Simulation summary

Q: What does r2SCAN give for an In atom (with a share of the trapped electrons; neighbours O at 2.07, 2.09 and 2.26 Å; nearest metal Ga at 2.63 Å; 3.97 Å from the defect) at interstitial H (charge -1; as a hydroxyl; nearest metals Ga at 2.2 Å, Ga at 2.3 Å, Ga at 2.6 Å, Zn at 2.7 Å and Ga at 2.8 Å) in InGaZnO4 (amorphous, quench rate = 270 K/ps) (remark: not checked against measurements; a learned potential made the glass; metals trap two of the electrons, and in HSE06 such forms are almost never as stable as charge +1; includes a lasting rearrangement of the glass; without the cell's charged background, about 0.2 eV higher per unit of positive charge; with the core hole its sign may differ)?
A: The initial-state In 1s binding-energy shift (relative to its element's mean in the defect-free film) is 0.34 eV and the initial-state In 1s binding-energy shift (relative to the same atom without the defect) is 0.39 eV.